Relaxed structures from a DFT study of B on Si's site next to Y on Hf's site in HfSiO4 (I41/amd)

They can include metastable forms and reference structures, such as a clean host or a free molecule. Learned potentials proposed many of the starting structures, and made any amorphous part.

A periodic cell (BHf29O120Si29Y), relaxed in HSE06:
180
Lattice="9.8859 3.2953 8.9375 3.2953 -9.8859 -8.9375 -3.2953 9.8859 -8.9375" pbc="T T T"
O -0.001 1.205 -15.979
Si 0.009 -0.003 -14.897
O 1.218 -3.31 -14.479
O 1.213 -0.004 -13.811
Hf 3.302 0.001 -13.412
Si -0.063 3.288 -13.401
O 3.297 -2.087 -12.995
O 3.341 2.047 -12.908
O -0.025 2.078 -12.317
O -0.028 4.504 -12.326
Si 3.294 -3.293 -11.915
Hf 0.009 -0.006 -11.917
Si 3.309 3.292 -11.882
O 2.078 -0.016 -11.487
O 4.519 -0.021 -11.497
O -2.087 6.605 -11.513
O 2.082 -3.286 -10.839
O 4.507 -3.298 -10.841
O 2.074 3.29 -10.826
O 4.498 3.295 -10.779
Si 3.284 -6.596 -10.429
Si 3.303 -0.005 -10.429
Hf -0.003 3.291 -10.425
Hf 6.581 3.299 -10.392
O 6.608 -1.205 -10.017
O -0.02 1.206 -9.987
O 6.6 1.214 -10.01
O -0.003 5.371 -10.019
O 3.27 -7.811 -9.359
O 3.268 -5.374 -9.367
O 3.31 -1.214 -9.346
O 3.304 1.206 -9.348
O 3.293 5.382 -9.346
Hf 3.298 -3.301 -8.938
Si 6.614 0.003 -8.94
Hf 3.291 3.299 -8.929
Si -0.001 6.58 -8.941
O 1.212 -3.288 -8.521
O 5.381 -3.274 -8.528
O 1.207 3.288 -8.518
O 5.374 3.296 -8.495
O 7.808 3.296 -8.508
O 5.334 -6.588 -7.948
O 1.234 -0.006 -7.857
O 5.398 0.015 -7.868
O 7.823 0.015 -7.863
O -1.214 6.563 -7.867
O 1.212 6.57 -7.867
Hf 3.346 -0.001 -7.471
Hf 3.288 -6.593 -7.449
Si 6.595 -3.245 -7.448
Si -0.007 3.282 -7.449
Si 6.594 3.302 -7.437
Hf 3.286 6.596 -7.444
O 3.285 -4.501 -7.042
O 3.303 -2.075 -7.029
O 3.289 2.077 -7.029
O 9.904 2.076 -7.032
O 3.284 4.51 -7.03
O 6.608 -4.417 -6.351
O 6.596 -2.021 -6.389
O 0 2.059 -6.379
O 6.599 2.092 -6.362
O -0.009 4.485 -6.363
O 6.586 4.516 -6.366
O -0.003 8.608 -6.396
Si 3.296 -3.294 -5.96
Hf 0.144 -0.003 -5.958
Hf 6.615 0.014 -5.951
Si 3.289 3.295 -5.958
Hf -0.001 6.573 -5.957
Hf 6.567 6.597 -5.963
Y 6.54 -6.593 -5.943
O 4.402 -6.597 -5.564
O 4.529 0.007 -5.551
O 2.118 -0.003 -5.545
O 8.686 0 -5.539
O 2.075 6.594 -5.544
O 4.493 6.603 -5.547
O 8.602 6.589 -5.523
O 2.077 -3.284 -4.888
O 4.503 -3.299 -4.878
O 8.683 -3.32 -4.879
O 2.074 3.284 -4.883
O 4.502 3.299 -4.886
O 8.679 3.294 -4.89
O 2.093 9.913 -4.881
Hf 6.595 -3.301 -4.472
Si 3.338 0.001 -4.461
Si 9.895 -0.014 -4.461
Hf -0.01 3.3 -4.467
Hf 6.594 3.302 -4.482
Si 3.285 6.608 -4.466
O 6.598 -1.211 -4.056
O -0.048 1.19 -4.094
O 6.569 5.38 -4.051
O 6.637 -5.348 -3.97
O 6.599 1.217 -4.048
O -0.005 5.371 -4.046
O 6.564 7.812 -4.049
O 3.309 -1.214 -3.397
O 9.896 -1.232 -3.394
O 3.307 1.217 -3.401
O 9.89 1.201 -3.384
O 3.286 5.39 -3.398
O 3.295 7.825 -3.396
O 9.877 -5.444 -3.338
Hf 3.3 -3.303 -2.98
Hf 9.879 -3.331 -2.986
Si 6.597 -0.002 -2.98
Hf 3.292 3.305 -2.983
Si 6.58 6.594 -2.981
Hf 3.293 9.926 -2.987
O 5.375 -3.285 -2.558
O 7.811 -3.275 -2.554
O 11.964 -3.311 -2.579
O 1.204 3.278 -2.568
O 5.38 3.296 -2.585
O 7.813 3.297 -2.596
O 5.379 9.905 -2.571
O 1.213 0.003 -1.937
O 5.382 0.001 -1.907
O 7.806 -0.01 -1.901
O 5.373 6.591 -1.901
O 7.795 6.599 -1.907
Si 6.591 -3.295 -1.489
Hf 3.296 -0.001 -1.491
Hf 9.888 -0.01 -1.488
Si 6.602 3.296 -1.535
Hf 3.292 6.602 -1.491
Si 6.591 9.896 -1.493
O 9.883 -4.5 -1.065
O 3.289 -2.091 -1.078
O 9.89 -2.079 -1.077
O 3.313 2.082 -1.093
O 9.861 2.079 -1.052
O 3.311 4.512 -1.093
O 6.624 2.087 -0.453
O 6.623 4.504 -0.452
O 6.586 -2.084 -0.407
O 6.59 8.678 -0.42
O 6.601 11.102 -0.413
Si 9.881 -3.284 0.003
Hf 0.002 0.001 0
Hf 6.59 -0.016 -0.008
Si 3.295 3.297 -0.014
Si 9.882 3.29 0.023
Hf 6.584 6.608 -0.01
O 2.088 -0.017 0.397
O 4.509 -0.024 0.401
O 8.67 -0.001 0.417
O 4.509 6.613 0.406
O 8.666 6.586 0.415
O 4.548 3.295 1.028
O 8.663 -3.283 1.074
O 11.088 -3.285 1.082
O 8.696 3.292 1.158
Hf 6.586 3.297 1.358
Si 3.298 -0.052 1.484
Si 9.885 0.007 1.488
Hf 6.601 9.882 1.495
O 6.587 -1.193 1.908
O 6.589 1.235 1.87
O 6.586 5.358 1.869
O 6.588 7.786 1.905
O 9.875 -1.197 2.572
O 3.312 1.118 2.583
O 9.89 1.23 2.558
Si 6.59 0.036 2.969
Si 6.588 6.557 2.968
O 5.868 3.299 3.494
O 7.362 3.298 3.531
O 7.804 0.048 4.046
O 7.803 6.546 4.043
Hf 9.881 -0.007 4.468
O 9.841 2.104 4.843
B 6.6 3.298 4.831
O 6.579 2.154 5.598
Si 9.862 3.294 5.956
O 8.677 3.289 7.05

A periodic cell (BHf29O120Si29Y, charge -1, net moment 1 μB), relaxed in HSE06:
180
Lattice="9.8859 3.2953 8.9375 3.2953 -9.8859 -8.9375 -3.2953 9.8859 -8.9375" pbc="T T T"
O 0 1.204 -15.973
Si 0.005 -0.005 -14.894
O 1.21 -3.312 -14.48
O 1.209 -0.012 -13.809
Hf 3.299 0.005 -13.408
Si -0.041 3.288 -13.403
O 3.293 -2.087 -12.993
O 3.313 2.042 -12.898
O -0.018 2.077 -12.318
O -0.017 4.503 -12.325
Si 3.293 -3.293 -11.915
Si 3.3 3.296 -11.886
O 2.071 -0.024 -11.485
O 4.512 -0.014 -11.494
O -2.083 6.588 -11.503
O 2.081 -3.289 -10.839
O 4.506 -3.293 -10.841
O 2.073 3.294 -10.819
O 4.497 3.296 -10.795
Hf 6.592 3.299 -10.488
Si 3.292 -6.592 -10.425
Si 3.295 -0.004 -10.425
Hf 0.001 3.289 -10.423
O 6.597 -1.195 -10.013
O -0.024 1.202 -9.992
O 6.589 1.226 -10.029
O 0 5.371 -10.016
O 3.285 -7.808 -9.356
O 3.275 -5.371 -9.362
O 3.295 -1.213 -9.342
O 3.284 1.207 -9.345
O 3.293 5.384 -9.349
Hf 3.297 -3.298 -8.936
Si 6.591 0.019 -8.946
Hf 3.303 3.298 -8.932
Hf 9.883 3.296 -8.936
Si -0.002 6.581 -8.938
O 1.213 -3.29 -8.521
O 5.379 -3.268 -8.53
O 1.21 3.287 -8.514
O 5.371 3.299 -8.51
O 7.811 3.296 -8.522
O 5.351 -6.583 -7.942
O 5.376 0.031 -7.871
O 7.805 0.032 -7.87
O -1.217 6.564 -7.866
O 1.213 6.571 -7.866
O 1.199 -0.009 -7.848
Hf 3.297 0.003 -7.453
Si 6.594 3.303 -7.458
Hf 3.312 -6.594 -7.441
Si 6.592 -3.238 -7.45
Si -0.004 3.283 -7.444
Hf 3.292 6.597 -7.448
O 3.29 -4.501 -7.039
O 3.296 -2.077 -7.028
O 3.287 2.083 -7.027
O 9.897 2.075 -7.029
O 3.291 4.514 -7.029
O 6.603 -4.406 -6.351
O 6.589 -2.01 -6.396
O -0.008 2.068 -6.369
O 6.594 2.098 -6.369
O -0.002 4.491 -6.365
O 6.59 4.513 -6.373
O -0.003 8.605 -6.394
Si 3.296 -3.295 -5.957
Hf 6.59 0.023 -5.958
Si 3.291 3.3 -5.956
Hf -0.003 6.573 -5.954
Hf 6.579 6.591 -5.968
Y 6.62 -6.589 -5.931
Hf 0.003 -0.004 -5.935
O 4.428 -6.597 -5.562
O 2.073 -0.001 -5.544
O 4.499 0.009 -5.549
O 8.674 -0.001 -5.543
O 2.079 6.597 -5.544
O 4.5 6.605 -5.549
O 8.619 6.588 -5.524
O 2.079 -3.296 -4.884
O 4.503 -3.29 -4.875
O 8.681 -3.305 -4.883
O 2.079 3.299 -4.88
O 4.505 3.302 -4.883
O 8.675 3.293 -4.885
O 2.09 9.899 -4.882
Hf 6.595 -3.299 -4.472
Si 3.291 0.004 -4.468
Si 9.885 -0.022 -4.463
Hf -0.003 3.293 -4.462
Hf 6.592 3.303 -4.477
Si 3.291 6.617 -4.466
O 6.588 -1.207 -4.059
O 0.01 1.207 -4.055
O 6.59 1.219 -4.051
O 6.575 5.379 -4.053
O 6.574 7.809 -4.051
O 6.611 -5.337 -3.961
O -0.002 5.372 -4.046
O 9.913 -5.448 -3.407
O 3.293 -1.21 -3.394
O 9.89 -1.237 -3.394
O 3.293 1.219 -3.399
O 9.882 1.196 -3.388
O 3.292 5.396 -3.399
O 3.298 7.831 -3.395
Hf 9.886 -3.371 -3.002
Hf 3.299 -3.299 -2.978
Si 0.006 -0.002 -2.973
Si 6.591 0 -2.982
Hf 3.298 3.308 -2.978
Hf 9.887 3.284 -2.974
Si 6.585 6.594 -2.981
Hf 3.294 9.966 -3.001
O 5.374 -3.274 -2.555
O 7.812 -3.277 -2.558
O 11.972 -3.309 -2.575
O 1.214 3.296 -2.561
O 5.382 3.299 -2.572
O 7.806 3.295 -2.58
O 5.38 9.901 -2.57
O 1.226 0.002 -1.909
O 5.379 0.003 -1.906
O 7.803 -0.008 -1.906
O 5.376 6.593 -1.903
O 7.798 6.597 -1.906
Si 6.595 -3.291 -1.49
Hf 3.298 0.003 -1.487
Hf 9.886 -0.023 -1.493
Si 6.598 3.296 -1.502
Hf 3.294 6.617 -1.496
Si 6.59 9.889 -1.49
O 9.887 -4.511 -1.087
O 3.291 -2.09 -1.074
O 9.897 -2.088 -1.076
O 3.317 2.087 -1.091
O 9.857 2.073 -1.058
O 3.314 4.521 -1.093
O 6.592 -2.08 -0.408
O 6.615 2.08 -0.432
O 6.616 4.511 -0.431
O 6.584 8.674 -0.416
O 6.601 11.097 -0.412
Si 9.892 -3.3 -0.007
Hf 6.592 -0.002 -0.003
Si 3.306 3.305 -0.013
Si 9.868 3.284 0.019
Hf 6.587 6.593 -0.005
O 2.088 -0.017 0.407
O 4.511 -0.023 0.408
O 8.673 -0.011 0.414
O 4.508 6.619 0.406
O 8.671 6.591 0.416
O 4.564 3.3 1.016
O 8.672 -3.298 1.066
O 11.099 -3.302 1.075
O 8.663 3.289 1.127
Si 3.298 -0.052 1.49
Si 9.885 0.001 1.489
Hf 6.58 3.296 1.469
Hf 6.589 9.882 1.492
O 6.587 -1.202 1.908
O 6.604 1.219 1.883
O 6.603 5.373 1.882
O 6.586 7.794 1.906
O 9.883 -1.209 2.566
O 3.31 1.115 2.589
O 9.88 1.216 2.566
Si 6.593 0.022 2.976
Si 6.593 6.571 2.974
O 5.724 3.297 3.494
O 7.757 3.296 3.612
O 7.809 0.021 4.046
O 7.81 6.573 4.044
Hf 9.884 -0.004 4.47
B 6.675 3.297 4.625
O 9.898 2.084 4.881
O 6.616 2.157 5.53
O 8.698 3.289 7.049

A periodic cell (BHf29O120Si29Y, charge -2), relaxed in HSE06:
180
Lattice="9.8859 3.2953 8.9375 3.2953 -9.8859 -8.9375 -3.2953 9.8859 -8.9375" pbc="T T T"
O -0.002 1.204 -15.972
Si 0.001 -0.005 -14.893
O 1.208 -3.308 -14.481
O 1.203 -0.02 -13.806
Hf 3.292 0.012 -13.406
Si -0.036 3.289 -13.406
O 3.291 -2.087 -12.994
O 3.271 2.033 -12.882
O -0.018 2.077 -12.318
O -0.013 4.503 -12.324
Si 3.293 -3.293 -11.916
Si 3.284 3.299 -11.89
O 2.066 -0.035 -11.481
O 4.508 -0.008 -11.497
O -2.08 6.58 -11.501
O 2.081 -3.29 -10.841
O 4.507 -3.292 -10.843
O 2.07 3.296 -10.807
O 4.496 3.298 -10.814
Hf 6.597 3.3 -10.572
Si 3.297 -6.59 -10.426
Si 3.293 -0.004 -10.425
Hf 0.001 3.286 -10.42
O 6.586 1.239 -10.054
O 6.592 -1.186 -10.016
O -0.022 1.2 -9.996
O 0.002 5.372 -10.016
O 3.291 -7.807 -9.359
O 3.275 -5.368 -9.364
O 3.293 5.384 -9.354
O 3.299 -1.214 -9.344
O 3.282 1.21 -9.349
Si 6.583 0.036 -8.958
Hf 3.297 -3.295 -8.937
Hf 3.31 3.297 -8.935
Si -0.002 6.581 -8.938
O 1.214 -3.291 -8.523
O 5.378 -3.264 -8.533
O 1.213 3.286 -8.509
O 5.368 3.301 -8.519
O 7.813 3.296 -8.53
O 5.354 -6.579 -7.951
O 1.206 -0.011 -7.864
O 5.369 0.048 -7.879
O 7.8 0.05 -7.882
O -1.218 6.565 -7.867
O 1.214 6.57 -7.867
Si 6.59 -3.231 -7.452
Si 6.593 3.305 -7.472
Hf 3.296 6.593 -7.456
Hf 3.331 -6.594 -7.439
Hf 3.275 0.005 -7.444
Si -0.001 3.284 -7.441
O 3.291 -4.5 -7.04
O 3.297 -2.078 -7.029
O 3.291 2.087 -7.025
O 9.893 2.077 -7.029
O 3.295 4.514 -7.029
O 6.586 -1.997 -6.406
O -0.005 2.077 -6.361
O 6.593 2.102 -6.374
O 0.003 4.497 -6.367
O 6.59 4.511 -6.378
O -0.005 8.6 -6.397
O 6.593 -4.392 -6.348
Si 3.296 -3.294 -5.957
Hf 6.583 0.031 -5.965
Si 3.296 3.302 -5.954
Hf -0.002 6.572 -5.952
Hf 6.585 6.584 -5.974
Y 6.671 -6.586 -5.921
O 4.429 -6.595 -5.564
O 4.503 6.601 -5.552
O 2.071 0 -5.544
O 4.499 0.011 -5.546
O 8.67 0.003 -5.547
O 2.081 6.593 -5.544
O 8.618 6.588 -5.522
O 2.081 -3.303 -4.884
O 4.5 -3.28 -4.874
O 8.678 -3.279 -4.885
O 2.085 3.306 -4.878
O 4.51 3.303 -4.879
O 8.671 3.294 -4.883
O 2.085 9.874 -4.883
Hf 6.592 -3.299 -4.473
Si 3.282 0.006 -4.471
Si 9.881 -0.021 -4.466
Hf 0.004 3.287 -4.462
Hf 6.593 3.304 -4.465
Si 3.295 6.616 -4.468
O 6.585 -1.205 -4.062
O 6.589 1.22 -4.052
O 6.576 5.38 -4.053
O 6.576 7.808 -4.054
O 0.037 1.217 -4.037
O 0.001 5.373 -4.047
O 6.569 -5.323 -3.946
O 9.929 -5.445 -3.478
O 3.29 -1.208 -3.392
O 9.889 -1.236 -3.396
O 3.295 1.22 -3.396
O 9.877 1.196 -3.39
O 3.298 5.397 -3.399
O 3.299 7.83 -3.396
Hf 9.89 -3.387 -3.019
Hf 3.3 -3.297 -2.977
Si 0.019 -0.004 -2.975
Si 6.59 -0.001 -2.983
Hf 3.308 3.309 -2.967
Hf 9.879 3.284 -2.967
Si 6.587 6.596 -2.981
Hf 3.293 9.982 -3.017
O 5.372 -3.26 -2.551
O 7.813 -3.281 -2.562
O 11.978 -3.309 -2.576
O 1.221 3.305 -2.557
O 5.389 3.3 -2.558
O 7.802 3.296 -2.567
O 5.38 9.901 -2.573
O 1.231 0.003 -1.899
O 5.378 0 -1.908
O 7.805 -0.013 -1.911
O 5.376 6.598 -1.907
O 7.801 6.601 -1.909
Si 6.597 -3.287 -1.493
Hf 3.299 0.008 -1.484
Hf 9.883 -0.028 -1.496
Si 6.599 3.297 -1.465
Hf 3.298 6.623 -1.497
Si 6.589 9.885 -1.493
O 9.893 -4.522 -1.111
O 3.288 -2.089 -1.072
O 9.902 -2.095 -1.079
O 3.323 2.091 -1.087
O 9.857 2.069 -1.062
O 3.321 4.525 -1.09
O 6.597 -2.079 -0.41
O 6.618 2.064 -0.425
O 6.62 4.528 -0.424
O 6.581 8.673 -0.418
O 6.602 11.098 -0.417
Hf 13.172 -6.587 -0.001
Si 9.9 -3.315 -0.019
Hf 6.591 0.018 -0.001
Si 3.327 3.31 -0.002
Si 9.865 3.281 0.02
Hf 6.588 6.574 -0.003
O 2.085 -0.017 0.411
O 4.507 -0.027 0.41
O 8.676 -0.019 0.411
O 4.506 6.628 0.405
O 8.675 6.596 0.417
O 4.579 3.304 1.019
O 8.678 -3.314 1.055
O 11.106 -3.316 1.066
O 8.664 3.288 1.116
Si 3.295 -0.053 1.492
Si 9.886 -0.004 1.488
Hf 6.584 9.886 1.484
Hf 6.593 3.297 1.647
O 6.587 -1.223 1.908
O 6.601 1.19 1.895
O 6.602 5.403 1.895
O 6.585 7.816 1.905
O 9.888 -1.22 2.557
O 3.299 1.108 2.596
O 9.882 1.203 2.571
Si 6.59 -0.005 2.979
Hf 9.818 3.289 3.019
Si 6.593 6.599 2.978
O 5.569 3.298 3.495
O 7.818 3.295 3.515
O 7.811 -0.007 4.044
O 7.814 6.6 4.043
Hf 9.885 -0.002 4.468
B 6.652 3.296 4.462
O 9.924 2.072 4.899
O 6.631 2.154 5.459
O 8.704 3.289 7.04

A periodic cell (BHf29O120Si29Y), relaxed in DD-r2SCAN (26.9% exact exchange):
180
Lattice="9.8282 3.2761 8.9057 3.2761 -9.8282 -8.9057 -3.2761 9.8282 -8.9057" pbc="T T T"
O -0.002 1.199 -15.917
Si 0.007 -0.003 -14.844
O 1.21 -3.291 -14.423
O 1.207 -0.005 -13.765
Hf 3.281 -0.001 -13.364
Si -0.059 3.269 -13.353
O 3.276 -2.074 -12.944
O 3.324 2.033 -12.855
O -0.024 2.064 -12.276
O -0.028 4.479 -12.286
Si 3.272 -3.274 -11.872
Hf 0.008 -0.006 -11.874
Si 3.291 3.273 -11.838
O 4.493 -0.023 -11.45
O -2.076 6.567 -11.467
O 2.063 -0.017 -11.442
O 2.066 -3.266 -10.803
O 4.48 -3.278 -10.806
O 2.059 3.271 -10.791
O 4.474 3.276 -10.742
Si 3.264 -6.558 -10.39
Si 3.282 -0.005 -10.391
Hf -0.004 3.271 -10.388
Hf 6.541 3.28 -10.352
O 6.568 -1.2 -9.976
O 6.56 1.209 -9.97
O -0.005 5.338 -9.979
O -0.021 1.2 -9.948
O 3.25 -7.767 -9.329
O 3.249 -5.341 -9.337
O 3.287 -1.208 -9.315
O 3.282 1.2 -9.318
O 3.273 5.349 -9.316
Hf 3.277 -3.282 -8.905
Si 6.572 0.003 -8.908
Hf 3.27 3.279 -8.896
Si -0.003 6.541 -8.908
O 1.205 -3.268 -8.486
O 5.346 -3.254 -8.493
O 1.199 3.269 -8.482
O 5.339 3.277 -8.46
O 7.762 3.276 -8.473
O 5.302 -6.55 -7.921
O 1.224 -0.005 -7.83
O 5.362 0.016 -7.843
O 7.776 0.016 -7.838
O -1.211 6.524 -7.842
O 1.205 6.531 -7.843
Hf 3.271 -6.554 -7.42
Si 6.554 -3.226 -7.422
Hf 3.32 -0.001 -7.442
Si -0.009 3.263 -7.421
Si 6.554 3.284 -7.409
Hf 3.266 6.558 -7.417
O 3.264 -4.476 -7.012
O 3.281 -2.061 -6.999
O 3.267 2.063 -6.999
O 9.844 2.062 -7.002
O 3.263 4.485 -7
O 6.555 -2.007 -6.371
O -0.005 2.045 -6.359
O -0.005 8.556 -6.377
O 6.568 -4.391 -6.331
O 6.558 2.079 -6.343
O -0.01 4.46 -6.344
O 6.547 4.492 -6.347
Y 6.517 -6.554 -5.919
Si 3.275 -3.275 -5.937
Hf 0.128 -0.003 -5.934
Hf 6.572 0.015 -5.93
Si 3.268 3.276 -5.936
Hf -0.003 6.534 -5.935
Hf 6.529 6.559 -5.941
O 4.383 -6.558 -5.539
O 2.096 -0.003 -5.52
O 4.499 0.008 -5.527
O 8.631 0 -5.515
O 2.06 6.556 -5.52
O 4.467 6.564 -5.523
O 8.553 6.55 -5.499
O 2.061 -3.265 -4.874
O 4.477 -3.279 -4.863
O 8.629 -3.299 -4.865
O 2.058 3.264 -4.869
O 4.476 3.28 -4.872
O 8.625 3.274 -4.876
O 2.078 9.854 -4.867
Hf 6.554 -3.28 -4.455
Hf 6.553 3.283 -4.466
Si 3.265 6.57 -4.45
Si 3.312 0.001 -4.446
Si 9.835 -0.014 -4.445
Hf -0.012 3.28 -4.449
O -0.055 1.184 -4.074
O 6.556 -1.205 -4.038
O 6.558 1.212 -4.03
O -0.007 5.337 -4.027
O 6.53 5.347 -4.033
O 6.524 7.768 -4.031
O 6.601 -5.314 -3.949
O 3.286 -1.208 -3.388
O 9.837 -1.227 -3.385
O 3.284 1.211 -3.393
O 9.83 1.195 -3.376
O 3.265 5.357 -3.39
O 3.275 7.781 -3.388
O 9.819 -5.41 -3.331
Hf 3.279 -3.283 -2.968
Hf 9.82 -3.31 -2.975
Si 6.556 -0.002 -2.97
Hf 3.271 3.285 -2.972
Si 6.54 6.555 -2.97
Hf 3.272 9.867 -2.976
O 11.891 -3.291 -2.564
O 1.197 3.258 -2.554
O 5.345 3.278 -2.571
O 7.768 3.278 -2.583
O 5.344 9.847 -2.557
O 5.34 -3.265 -2.545
O 7.766 -3.253 -2.54
O 1.205 0.003 -1.934
O 5.346 0.001 -1.904
O 7.76 -0.01 -1.899
O 5.338 6.552 -1.898
O 7.75 6.561 -1.904
Si 6.551 -3.276 -1.483
Hf 3.274 -0.001 -1.486
Hf 9.829 -0.009 -1.483
Si 6.562 3.277 -1.53
Hf 3.271 6.563 -1.485
Si 6.551 9.838 -1.486
O 9.824 -4.475 -1.056
O 3.268 -2.077 -1.069
O 9.832 -2.065 -1.068
O 3.292 2.068 -1.085
O 3.29 4.487 -1.085
O 9.802 2.066 -1.044
O 6.585 2.072 -0.456
O 6.585 4.481 -0.455
O 6.545 -2.07 -0.408
O 6.549 8.626 -0.422
O 6.56 11.038 -0.415
Si 9.823 -3.265 0.004
Hf 0 0.001 0.002
Hf 6.549 -0.015 -0.008
Si 3.274 3.278 -0.014
Si 9.824 3.27 0.023
Hf 6.544 6.569 -0.01
O 2.072 -0.017 0.4
O 4.483 -0.023 0.404
O 8.616 -0.001 0.42
O 8.612 6.547 0.418
O 4.482 6.574 0.408
O 4.523 3.276 1.017
O 8.61 -3.264 1.067
O 11.025 -3.266 1.075
O 8.642 3.273 1.148
Hf 6.549 3.277 1.352
Si 3.277 -0.053 1.478
Si 9.825 0.007 1.483
Hf 6.56 9.824 1.491
O 6.547 -1.188 1.906
O 6.549 1.229 1.867
O 6.546 5.325 1.867
O 6.548 7.742 1.903
O 9.827 1.224 2.546
O 9.816 -1.192 2.56
O 3.292 1.111 2.571
Si 6.55 0.036 2.959
Si 6.548 6.519 2.958
O 5.837 3.279 3.477
O 7.327 3.279 3.517
O 7.758 0.047 4.028
O 7.757 6.508 4.025
Hf 9.822 -0.007 4.453
O 9.777 2.089 4.832
B 6.563 3.279 4.813
O 6.541 2.138 5.573
Si 9.801 3.275 5.936
O 8.621 3.27 7.023

A periodic cell (BHf29O120Si29Y, charge -1, net moment 1 μB), relaxed in DD-r2SCAN (26.9% exact exchange):
180
Lattice="9.8282 3.2761 8.9057 3.2761 -9.8282 -8.9057 -3.2761 9.8282 -8.9057" pbc="T T T"
O 0.001 1.198 -15.913
Si 0.007 -0.006 -14.841
O 1.206 -3.294 -14.424
O 1.206 -0.013 -13.763
Hf 3.282 0.003 -13.36
Si -0.038 3.269 -13.356
O 3.276 -2.074 -12.944
O 3.298 2.027 -12.847
O -0.016 2.062 -12.278
O -0.015 4.478 -12.285
Si 3.276 -3.275 -11.873
Hf 0.004 -0.012 -11.87
Si 3.284 3.276 -11.843
O -2.067 6.55 -11.458
O 2.061 -0.025 -11.441
O 4.49 -0.016 -11.449
O 2.069 -3.271 -10.805
O 4.483 -3.275 -10.806
O 2.062 3.274 -10.784
O 4.477 3.276 -10.761
Si 3.274 -6.554 -10.388
Si 3.279 -0.005 -10.388
Hf 0.003 3.269 -10.386
Hf 6.557 3.279 -10.448
O 6.561 -1.191 -9.973
O -0.018 1.196 -9.954
O 6.552 1.22 -9.99
O 0.002 5.337 -9.977
O 3.268 -7.764 -9.327
O 3.258 -5.339 -9.333
O 3.278 -1.208 -9.313
O 3.267 1.202 -9.317
O 3.276 5.35 -9.32
Hf 3.276 -9.828 -8.904
Hf 3.279 -3.279 -8.904
Si 6.554 0.019 -8.914
Hf 3.285 3.278 -8.901
Si 0 6.541 -8.906
O 1.209 -3.27 -8.486
O 5.348 -3.249 -8.496
O 1.206 3.266 -8.479
O 5.341 3.28 -8.476
O 7.768 3.276 -8.488
O 5.321 -6.546 -7.918
O 1.197 -0.009 -7.824
O 5.344 0.031 -7.847
O 7.763 0.032 -7.845
O -1.21 6.524 -7.842
O 1.209 6.531 -7.842
Hf 3.295 -6.555 -7.415
Si 6.555 -3.219 -7.424
Hf 3.278 0.002 -7.425
Si -0.002 3.263 -7.418
Si 6.557 3.284 -7.431
Hf 3.275 6.558 -7.422
O 3.272 -4.477 -7.01
O 3.279 -2.064 -6.998
O 3.269 2.069 -6.998
O 9.841 2.06 -7
O 3.273 4.489 -7
O 6.552 -1.997 -6.377
O -0.007 2.053 -6.351
O 6.557 2.084 -6.35
O 6.553 4.488 -6.355
O -0.001 8.552 -6.376
O 6.566 -4.381 -6.331
O 0.001 4.465 -6.346
Y 6.585 -6.551 -5.912
Si 3.278 -3.276 -5.936
Hf 6.553 0.023 -5.936
Si 3.274 3.281 -5.935
Hf -0.001 6.532 -5.932
Hf 6.542 6.552 -5.946
O 4.405 -6.558 -5.539
O 2.058 -0.002 -5.519
O 4.475 0.009 -5.525
O 8.623 -0.002 -5.519
O 8.568 6.549 -5.5
O 2.067 6.558 -5.52
O 4.477 6.566 -5.525
O 2.067 -3.277 -4.871
O 4.48 -3.27 -4.862
O 8.63 -3.285 -4.869
O 2.067 3.278 -4.867
O 4.483 3.283 -4.869
O 8.625 3.273 -4.872
O 2.078 9.839 -4.868
Hf 6.558 -3.279 -4.456
Si 3.272 0.003 -4.453
Hf 6.556 3.283 -4.46
Si 3.274 6.577 -4.45
Si 9.829 -0.023 -4.448
Hf -0.001 3.272 -4.446
O 6.55 -1.201 -4.041
O 0.006 1.2 -4.037
O 6.553 1.214 -4.033
O 0 5.338 -4.028
O 6.538 5.346 -4.034
O 6.537 7.764 -4.033
O 6.576 -5.304 -3.942
O 9.865 -5.414 -3.399
O 3.275 -1.205 -3.386
O 9.834 -1.233 -3.386
O 3.275 1.213 -3.391
O 9.826 1.19 -3.38
O 3.275 5.362 -3.391
O 3.281 7.786 -3.387
Hf 3.282 -3.28 -2.967
Hf 9.831 -3.349 -2.992
Si 0.006 -0.003 -2.963
Si 6.554 0 -2.971
Hf 3.281 3.288 -2.967
Si 6.548 6.555 -2.97
Hf 3.277 9.904 -2.99
O 11.903 -3.289 -2.562
O 5.352 3.279 -2.558
O 7.765 3.276 -2.567
O 5.349 9.841 -2.556
O 5.343 -3.255 -2.542
O 7.77 -3.257 -2.545
O 1.211 3.275 -2.547
O 1.222 0.002 -1.908
O 5.348 0.003 -1.903
O 7.761 -0.009 -1.904
O 5.345 6.553 -1.9
O 7.757 6.558 -1.904
Si 6.558 -3.272 -1.485
Hf 3.28 0.002 -1.482
Hf 9.83 -0.023 -1.488
Si 6.563 3.276 -1.496
Hf 3.277 6.577 -1.49
Si 6.553 9.831 -1.485
O 9.832 -4.487 -1.079
O 3.273 -2.076 -1.066
O 9.842 -2.074 -1.068
O 3.301 2.073 -1.083
O 9.804 2.059 -1.051
O 3.297 4.495 -1.085
O 6.555 -2.067 -0.41
O 6.582 2.066 -0.434
O 6.583 4.486 -0.433
O 6.547 8.621 -0.419
O 6.565 11.033 -0.414
Si 9.836 -3.281 -0.007
Hf 6.554 -0.002 -0.003
Si 3.291 3.285 -0.013
Si 9.816 3.264 0.017
Hf 6.55 6.554 -0.005
O 2.076 -0.018 0.409
O 4.487 -0.024 0.41
O 8.622 -0.011 0.416
O 4.485 6.58 0.409
O 8.621 6.551 0.418
O 4.543 3.281 1.009
O 8.622 -3.279 1.059
O 11.038 -3.283 1.068
O 8.617 3.269 1.116
Si 3.28 -0.053 1.484
Si 9.829 0.001 1.484
Hf 6.552 3.277 1.466
Hf 6.552 9.823 1.487
O 6.55 -1.198 1.906
O 6.564 1.212 1.88
O 6.563 5.34 1.88
O 6.549 7.75 1.903
O 9.828 -1.204 2.552
O 3.291 1.107 2.576
O 9.823 1.21 2.552
Si 6.556 0.021 2.966
Hf 9.827 3.271 2.992
Si 6.556 6.532 2.964
O 5.677 3.277 3.492
O 7.694 3.276 3.571
O 7.767 0.019 4.027
O 7.767 6.535 4.026
Hf 9.827 -0.005 4.455
B 6.64 3.277 4.611
O 9.836 2.07 4.867
O 6.587 2.141 5.506
O 8.647 3.269 7.022
